| Compound | Symmetry | System | Theory | Remark | γ_surf [J/m2] |
|---|---|---|---|---|---|
| CrRu4Ga3 | I4/mmm | (116) surface | PBEsol | - | 2.37 |
| CsMn4SbS3 | Cmcm | (010) surface | r²SCAN | - | 0.13 |
| TiV2N3 | Immm | (130) surface | r²SCAN | - | 1.53 |
| SrTh2H6 | P-3m1 | (0001) surface | r²SCAN | - | 0.77 |
| Bi3InIr4O14(20-25) | R-3m | - | r²SCAN | - | 1.40 |
| barium chloride(11-24) | P63/mmc | - | r²SCAN+rVV10 | - | 0.33 |
| Y7Zn2H10 | I4/mmm | (105) surface | r²SCAN | - | 1.11 |
| R-niobium pentoxide(100) | C2/m | - | r²SCAN | - | 0.82 |
| Cd2MnO4(101) | Pbam | - | r²SCAN+U | - | 1.06 |
| LiMnAl2(110) | Fm-3m | - | r²SCAN | - | 1.23 |
| NaInSb(01-11) | P-3m1 | - | r²SCAN+rVV10 | - | 0.37 |
| Na3In3Sn5(310) | P-43m | - | r²SCAN+rVV10 | - | 0.66 |
| Mn5B3 | I4/mcm | (001) surface | r²SCAN | - | 2.38 |
| Ti2AlN | P63/mmc | (10-13) surface | r²SCAN | - | 2.19 |
| TiTaN3 | R3c | (01-12) surface | r²SCAN | - | 1.48 |
| chalcopyrite ZnGeSb2 | I-42d | (111) surface | r²SCAN+D4 | may be polar | 0.73 |
| VRu3(211) | Pm-3m | - | r²SCAN | - | 2.82 |
| FeNi3Ge3As | Pm | (11-1) surface | r²SCAN | - | 1.35 |
| ilmenite CoMnO3(10-17) | - | - | r²SCAN | - | 1.19 |
| Lu2Ta3ReRu8OsSn5(032) | P1 | - | r²SCAN | - | 2.14 |
| K4PbO4(10-1) | P-1 | - | r²SCAN | - | 0.37 |
| RbAl(SeO4)2(10-12) | P-3 | - | r²SCAN | - | 0.36 |
| CsBaBi(011) | Pnma | - | r²SCAN+rVV10 | - | 0.41 |
| Y3AlH4(103) | P4/mmm | - | r²SCAN | - | 1.35 |
| Fe3RhSi4 | R3 | (11-23) surface | r²SCAN | - | 1.94 |
| magnesium orthosilicate(20-21) | P-3m1 | - | r²SCAN | - | 1.59 |
| Ti4MnGaAl2(210) | P4/mmm | - | r²SCAN | - | 1.97 |
| BaCuTiTe3 | Cmcm | (001) surface | PBEsol | - | 0.45 |
| PtGaAl(0001) | R-3m | - | r²SCAN | - | 1.14 |
| spinel nickel germanate(311) | - | - | r²SCAN+U | - | 1.84 |
| YMgZrN3(131) | C2/m | - | r²SCAN | - | 1.13 |
| lithium cyanide(111) | Cmcm | - | r²SCAN | - | 0.47 |